compound, symmetry, system, method, density of states within about 0.2 eV of the Fermi level [states/eV per atom]
orthorhombic W₂Si₃C₅, Imm2, uniaxially strained by -1.5% along [010], mBEEF, 0.366